Simulation summary

MgSc2Hf [P4/mmm], (110) surface, 6.8 Å film / r²SCAN / electron work function 3.36 eV
TaTiSb [No. 139], (100) slab, 8.0 Å film / LDA / electron work function 4.54 eV